According to PBE, a (1 0 1) slab of GaNaSe2 (I4/mcm) (4.9-Å-thick slab) has a mean nearest-neighbour distance of 2.593 Å, a height difference between the highest and lowest nuclei in the film of 3.790 Å and a minimum interatomic distance of 2.423 Å.

According to PBEsol, the (110) surface of NiAg2Al5 (Pmm2) (11.6 Å film) has a mean nearest-neighbour distance of 2.576 Å, a height difference between the highest and lowest nuclei in the film of 9.737 Å and a minimum interatomic distance of 2.392 Å.

At the PBE level, a (0 1 0) slab of m-ZrO2 (10.5-Å-thick slab) shows a mean nearest-neighbour distance of 2.045 Å, a height difference between the highest and lowest nuclei in the film of 9.466 Å and a minimum interatomic distance of 1.928 Å.

At the r2SCAN+D3(BJ) level, a sheet of 1T-HfSe2 (P-3m1) (3 layers) shows a mean nearest-neighbour distance of 2.663 Å, a distance between the outermost atomic planes of 15.55 Å and an average interlayer spacing of 6.222 Å.

According to PBE+D3(BJ), an ultrathin sheet of Janus SnSSe (2-layer-thick film) has a mean nearest-neighbour distance of 2.642 Å, a distance between the outermost atomic planes of 8.987 Å and an average interlayer spacing of 5.910 Å.

According to r2SCAN, a (1 0 0) slab of Ag2KAsO4 (I-42m) (8.8-Å-thick slab) has a mean nearest-neighbour distance of 1.966 Å, a height difference between the highest and lowest nuclei in the film of 7.744 Å and a minimum interatomic distance of 1.690 Å.

At the rev-vdW-DF2 level, an ultrathin sheet of PbBr2 (R-3m) (3-layer-thick film) shows a mean nearest-neighbour distance of 3.062 Å, a distance between the outermost atomic planes of 16.13 Å and an average interlayer spacing of 6.370 Å.

According to PBEsol, a (0 0 1) slab of Ta3Ge2Si4 (C222) (19.9-Å-thick slab) has a mean nearest-neighbour distance of 2.561 Å, a height difference between the highest and lowest nuclei in the film of 17.94 Å and a minimum interatomic distance of 2.526 Å.

At the r2SCAN level, WAu (Pm-3m) shows a mean nearest-neighbour distance of 2.783 Å, a mean separation ⟨d⟩ between gold and its 8 closest neighbors of 2.783 Å and a mean separation ⟨d⟩ between tungsten and its 8 closest neighbors of 2.783 Å.

According to r2SCAN+D3(BJ), an ultrathin sheet of ordered In0.75Ga0.25Se0.75S0.25 (Pm) (2-layer-thick film) has a mean nearest-neighbour distance of 2.522 Å, a distance between the outermost atomic planes of 13.49 Å and an average interlayer spacing of 8.276 Å.

At the PBEsol level, the (100) surface of Ti3Sn2Sb2 (C2/m) (13.1 Å film) shows a mean nearest-neighbour distance of 2.755 Å, a height difference between the highest and lowest nuclei in the film of 11.56 Å and a minimum interatomic distance of 2.733 Å.

According to PBE, a (1 0 0) slab of In4CuAg (I422) (6.9-Å-thick slab) has a mean nearest-neighbour distance of 2.794 Å, a height difference between the highest and lowest nuclei in the film of 5.643 Å and a minimum interatomic distance of 2.735 Å.

According to PBE, a (1 0 0) slab of ordered In0.4Ga0.6P (Imm2) (8.0-Å-thick slab) has a mean nearest-neighbour distance of 2.400 Å, a height difference between the highest and lowest nuclei in the film of 6.699 Å and a minimum interatomic distance of 2.345 Å.

According to PBE, the (100) surface of Na2La2Sb2O (Imm2) (11.7 Å film) has a mean nearest-neighbour distance of 2.702 Å, a height difference between the highest and lowest nuclei in the film of 9.651 Å and a minimum interatomic distance of 2.199 Å.

According to PBE, a (1 0 0) slab of Ni2LuGe2 (I4/mmm) (4.0-Å-thick slab) has a mean nearest-neighbour distance of 2.392 Å, a height difference between the highest and lowest nuclei in the film of 2.801 Å and a minimum interatomic distance of 2.325 Å.

At the rev-vdW-DF2 level, a sheet of ScGe2SbSe5 (P3m1) (1 layer) shows a mean nearest-neighbour distance of 2.760 Å, a distance between the outermost atomic planes of 13.13 Å and a cell parameter a of 3.966 Å.

According to r2SCAN, a (11-20) slab of ordered In0.6Ga0.2Al0.2P (R3m) (6.1-Å-thick slab) has a mean nearest-neighbour distance of 2.412 Å, a height difference between the highest and lowest nuclei in the film of 4.661 Å and a minimum interatomic distance of 2.312 Å.

At the PBE level, a (0 1 0) slab of distorted 1T-NbTe2 (5.4-Å-thick slab) shows a mean nearest-neighbour distance of 2.692 Å, a height difference between the highest and lowest nuclei in the film of 4.298 Å and a minimum interatomic distance of 2.598 Å.

According to PBE+D3(BJ), an ultrathin sheet of ordered Ga0.5Al0.5Te (P3m1) (1L) has a mean nearest-neighbour distance of 2.584 Å, a distance between the outermost atomic planes of 5.071 Å and a cell parameter a of 4.064 Å.

According to r2SCAN+rVV10, an ultrathin sheet of ordered Sn0.375Ge0.625S0.5Se0.5 (Pm) (1L) has a mean nearest-neighbour distance of 2.497 Å, a distance between the outermost atomic planes of 8.280 Å, a cell parameter a of 3.823 Å and a b-axis length of 9.036 Å.

At the PBEsol level, the (010) surface of Pt2GeSi (P21/m) (5.5 Å film) shows a mean nearest-neighbour distance of 2.404 Å, a height difference between the highest and lowest nuclei in the film of 3.837 Å and a minimum interatomic distance of 2.356 Å.

According to PBE, the (100) surface of tetragonal SrHfO3 (I4/mcm) (5.8 Å film) has a mean nearest-neighbour distance of 2.101 Å, a height difference between the highest and lowest nuclei in the film of 4.753 Å and a minimum interatomic distance of 1.935 Å.

According to PBE, a (11-20) slab of Al2InN3 (P3m1) (9.8-Å-thick slab) has a mean nearest-neighbour distance of 1.905 Å, a height difference between the highest and lowest nuclei in the film of 8.814 Å and a minimum interatomic distance of 1.788 Å.

According to PBEsol, a (11-20) slab of 2H-AlAgO2 (7.2-Å-thick slab) has a mean nearest-neighbour distance of 1.890 Å, a height difference between the highest and lowest nuclei in the film of 5.886 Å and a minimum interatomic distance of 1.770 Å.

According to PBE, a (1 0 0) slab of ordered MgS0.2Se0.6Te0.2 (Imm2) (8.6-Å-thick slab) has a mean nearest-neighbour distance of 2.529 Å, a height difference between the highest and lowest nuclei in the film of 7.397 Å and a minimum interatomic distance of 2.410 Å.

According to PBE, a (0 1 0) slab of ZnBe3O4 (Amm2) (10.2-Å-thick slab) has a mean nearest-neighbour distance of 1.628 Å, a height difference between the highest and lowest nuclei in the film of 9.066 Å and a minimum interatomic distance of 1.508 Å.

According to LDA, a (1 1 0) slab of AlRu2Nb (P4/mmm) (8.7-Å-thick slab) has a mean nearest-neighbour distance of 2.561 Å, a height difference between the highest and lowest nuclei in the film of 6.649 Å and a minimum interatomic distance of 2.498 Å.

At the PBEsol level, a (11-20) slab of AlB2-type ScB2 (9.4-Å-thick slab) shows a mean nearest-neighbour distance of 1.974 Å, a height difference between the highest and lowest nuclei in the film of 8.012 Å and a minimum interatomic distance of 1.632 Å.

At the r2SCAN level, the (110) surface of NbP (I41md) (4.7 Å film) shows a mean nearest-neighbour distance of 2.486 Å, a height difference between the highest and lowest nuclei in the film of 3.795 Å and a minimum interatomic distance of 2.445 Å.

According to LDA, a (1 1 0) slab of Mo (Im-3m) (8.8-Å-thick slab) has a mean nearest-neighbour distance of 2.626 Å, a height difference between the highest and lowest nuclei in the film of 6.443 Å and a minimum interatomic distance of 2.626 Å.

According to PBEsol, a (0001) slab of SnO2 (P3_121) (6.3-Å-thick slab) has a mean nearest-neighbour distance of 1.974 Å, a height difference between the highest and lowest nuclei in the film of 3.143 Å and a minimum interatomic distance of 1.924 Å.

According to PBEsol, a (10-10) slab of ordered CuIn0.5Al0.5O2 (P-3m1) (10.6-Å-thick slab) has a mean nearest-neighbour distance of 1.880 Å, a height difference between the highest and lowest nuclei in the film of 10.42 Å and a minimum interatomic distance of 1.827 Å.